Compound, Symmetry, Functional, Density of states N(E) averaged over approximately E_F ± 0.2 eV [states/eV per atom], Mean Fermi velocity ⟨v_F⟩ [10⁵ m/s]
W3Ag intermetallic, "P2/m, No. 10", RPBE, 0.665, 3.678